First-principles data

Calculations on ordered Ga0.5Al0.5BN2 (Amm2) with PET-OMat-S (machine-learned potential) yield a θ_D from the mean sound velocity of 1019 K.
With PET-OMat-S (machine-learned potential), we obtain for Au1 Nb2 (I4/mcm) a G_VRH of 45.68 GPa, a Young's modulus (Voigt–Reuss–Hill average) of 126.0 GPa, a C11 of 242.3 GPa, a C12 of 133.5 GPa, a C13 of 137.0 GPa and a C33 of 256.1 GPa.